First-principles data

r²SCAN run on neptunium trihydride (NpH3) (space group Cmc21), 237Np Mössbauer spectrum finished: site-averaged isomer shift δIS (rel. to NpAl2) = 17 mm/s